Compound	Symmetry	Case	Functional	Volume per atom [Å³/atom]
CdAlS2F	#123	-	GGA-PBEsol	16.1
indium gallium phosphide (InGa2P3)	#44	-	GGA-PBE	22.6
tantalum molybdenum nitride (TaMo2N3)	#187	-	PBE+SOC	10.3
cesium silver gallium chloride (Cs2AgGaCl6)	#123	at p = 3 GPa	PET-OMat-S (machine-learned potential)	26.2